According to r2SCAN, H-doped Zn2SnO4 (P4122), 3.12% H_O, 1.5×10²¹ cm⁻³ (neutral charge state, periodic dopant images, 3 Zn and 1 Sn nearest neighbours, cell held at the pristine r2SCAN lattice, site symmetry 1, SOC neglected) (remark: the same calculation in HSE06 missed its lab check) has a BM shift (undoped host, RBA, same electron density n) of 1.375 eV, an optical effective mass of the undoped host in the rigid-band approximation at the same electron concentration of 0.471 m₀ and an unscreened free-carrier plasma energy from rigid filling of the undoped host's conduction bands to the same electron concentration of 2.13 eV. According to TASK on r²SCAN geometries, MgZnO2 in space group Pmc2₁ with 3.12% In substitution on the Mg sublattice, 6.6×10²⁰ cm⁻³ (chemically ordered alloy, periodic neutral impurities, r2SCAN lattice of the undoped host, spin-orbit coupling neglected) (remark: the same calculation in HSE06 missed its lab check) has a BM shift (undoped host, RBA, same electron density n) of 0.695 eV, an optical effective mass of the undoped host in the rigid-band approximation at the same electron concentration of 0.459 m₀ and an unscreened free-carrier plasma energy from rigid filling of the undoped host's conduction bands to the same electron concentration of 1.41 eV. According to TASK on r²SCAN+rVV10 geometries, 2H-MoTe2 (P63/mmc) with a substitutional Ta_Mo density of 5.4×10²⁰ cm⁻³ (4.17% of the Mo sublattice) (non-SOC calculation, bulk layered phase, ordered array of charge-neutral dopants, undoped lattice constants from r2SCAN+rVV10) (remark: the same calculation in HSE06 missed its lab check) has a ΔEBM (pristine host, rigid-band model, equal hole density) of 0.100 eV, an optical m* (undoped host, RBA, same hole density p) of 1.13 m₀ and an unscreened plasma energy Ep for an equal density of holes in the frozen band structure of the undoped crystal of 0.813 eV. At the r2SCAN level, InGaZnO4 (R3m) with Ta on 4% of the In sites (4.9×10²⁰ cm⁻³) (crystal with Ga and Zn in separate layers, periodic array of neutral dopants, at the undoped r2SCAN lattice, no spin-orbit coupling) (remark: the same calculation in HSE06 missed its lab check) shows a BM shift (undoped host, RBA, same electron density n) of 1.141 eV, an optical effective mass of the undoped host in the rigid-band approximation at the same electron concentration of 0.415 m₀ and an unscreened free-carrier plasma energy from rigid filling of the undoped host's conduction bands to the same electron concentration of 1.81 eV. According to HSE06 on r²SCAN geometries, ZnO (P63mc) with Mo on 6.25% of the Zn sites (2.6×10²¹ cm⁻³) (periodic array of neutral dopants, at the undoped r2SCAN lattice, site symmetry m, no spin-orbit coupling) (remark: this method missed its lab check; another form is close in energy, and other methods may prefer it) has a BM shift (undoped host, RBA, same electron density n) of 1.999 eV, an optical effective mass of the undoped host in the rigid-band approximation at the same electron concentration of 0.550 m₀ and an unscreened free-carrier plasma energy from rigid filling of the undoped host's conduction bands to the same electron concentration of 2.57 eV. At the TASK on r²SCAN+rVV10 geometries level, 2H-MoTe2 (P63/mmc) with a substitutional Nb_Mo density of 2.6×10²⁰ cm⁻³ (2% of the Mo sublattice) (non-SOC calculation, bulk layered phase, ordered array of charge-neutral dopants, undoped lattice constants from r2SCAN+rVV10) (remark: the same calculation in HSE06 missed its lab check; the sampled k-points may miss some valleys) shows a shift of the absorption edge to higher energy in the dopant-free host with the same number of holes in jellium of 0.057 eV, a hole optical effective mass (undoped host, same hole concentration, jellium background) of 1.10 m₀ and an unscreened free-carrier plasma energy of the dopant-free host under p-type jellium doping to the same carrier concentration of 0.571 eV. According to TASK on r²SCAN geometries, InAs (F-43m) with 6.25% of the In atoms replaced by Ca (1.1×10²¹ cm⁻³) (periodic dopant array, charge state q = 0, cell fixed to the undoped r2SCAN+rVV10 lattice, no SOC) (remark: the same calculation in HSE06 missed its lab check) has a ΔEBM (pristine host, rigid-band model, equal hole density) of 0.574 eV, an optical m* (undoped host, RBA, same hole density p) of 0.484 m₀ and an unscreened plasma energy Ep for an equal density of holes in the frozen band structure of the undoped crystal of 1.78 eV. According to HSE06 on r²SCAN geometries, InAs (F-43m) with 6.25% of the In atoms replaced by Hg (1.1×10²¹ cm⁻³) (periodic dopant array, charge state q = 0, cell fixed to the undoped r2SCAN+rVV10 lattice, no SOC) (remark: this method missed its lab check) has an optical band gap widening of 0.447 eV, a hole effective mass from the plasma frequency of 0.466 m₀ and a Drude plasma frequency of 1.81 eV. At the r2SCAN level, InSb (F-43m) with Hg on 3.12% of the In sites (4.5×10²⁰ cm⁻³) (periodic array of neutral dopants, at the undoped r2SCAN+rVV10 lattice, no spin-orbit coupling) (remark: the same calculation in HSE06 missed its lab check) shows an optical band gap widening of 0.347 eV, a hole effective mass from the plasma frequency of 0.373 m₀ and a Drude plasma frequency of 1.29 eV.